DFT results

crystal	symmetry	method	result
Janus SnSSe	P3m1	PBE+D3(BJ)	G$_{Hill}$ 21.17 GPa; polycrystalline Young's modulus (Hill) 52.79 GPa; C$_{11}$ 113.1 GPa; C$_{12}$ 30.57 GPa; C$_{13}$ 15.37 GPa
YCuSe$_{2}$	#14	PET-OMat-S+D3(BJ) (machine-learned potential)	G$_{Hill}$ 34.93 GPa; polycrystalline Young's modulus (Hill) 90.19 GPa